First-principles data

compound, symmetry, system, method, remark, result
La2EuCaMg2, I4/mmm, -, DFT-r2SCAN, -, lowest Γ-point phonon frequency excluding acoustic modes (imaginary reported as negative) 45.25 cm^-1
Zr4CN3, Cmmm, -, DFT (LDA), -, computed band gap 0.00 eV
Ga2SeTe2, Imm2, external pressure of 2 GPa, DFT-PBEsol, -, lowest Γ-point phonon frequency excluding acoustic modes (imaginary reported as negative) 45.23 cm^-1; average lattice thermal conductivity at 300 K 3.240 W/mK; directionally averaged lattice thermal conductivity at 300 K without isotope scattering 3.298 W/mK
Mg2Sc2Ni, I4/mmm, biaxially strained by -1% in the (001) plane, MACE-MPA-0 (machine-learned potential), -, E_strain 1.144 meV atom⁻¹; mean in-plane normal stress in the tension-positive convention -0.898 GPa
SrCdC2N4, Cmcm, -, DFT-PBEsol, -, cell volume per atom 15.8 A^3/atom
Ga5P3Sb2, R3m, biaxially strained by +1% in the (11-20) plane, PET-OMat-S (machine-learned potential), without LO-TO splitting, highest phonon wavenumber at q = 0 (without LO–TO splitting) 340 cm^-1
L12 NiPt3, Pm-3m, -, DFT-HSE06, -, "near-Fermi-level density of states (DOS, window half-width ≈ 0.2 eV) 0.672 states/eV per atom; spin polarisation in the vicinity of the Fermi level -32.94 %; max. atomic spin moment m_s 1.310 μ_B"
cubic double perovskite Cs2InBiCl6, -, -, SevenNet-0+D3(BJ) (machine-learned potential), without LO-TO splitting, highest phonon wavenumber at q = 0 (without LO–TO splitting) 252 cm^-1
BaSr2Ga4O9, R32, keeping the BaSr2In4O9 lattice, DFT-r2SCAN, doubtful; without LO-TO splitting, highest phonon wavenumber at q = 0 (without LO–TO splitting) 516 cm^-1
double perovskite Ba2HoSbO6, -, -, DFT-PBEsol, not the ground state; without LO-TO splitting, highest phonon wavenumber at q = 0 (without LO–TO splitting) 745 cm^-1
Ca2MgSbBi, Cmc2_1, -, DFT-r2SCAN, -, lowest Γ-point phonon frequency excluding acoustic modes (imaginary reported as negative) 48.89 cm^-1; average lattice thermal conductivity at 300 K 1.211 W/mK; directionally averaged lattice thermal conductivity at 300 K without isotope scattering 1.223 W/mK
Sn2Bi2Te5, P-3m1, -, DFT-HSE06, -, computed E_g (direct) 0.726 eV
ZrSe2Br2, C2/m, biaxially strained by -1.2% in the (001) plane, HSE06+D3, -, cell volume per atom 27.9 A^3/atom
Ca4GeAs, P4/mmm, -, PET-OMat-S (machine-learned potential), -, lowest Γ-point phonon frequency excluding acoustic modes (imaginary reported as negative) 76.07 cm^-1
RbLiSe, P-6m2, -, DFT-r2SCAN, -, computed band gap 2.53 eV
CdPbSn2S3Se, Pm, -, PET-OMAD-S (machine-learned potential), -, cell volume per atom 23.9 A^3/atom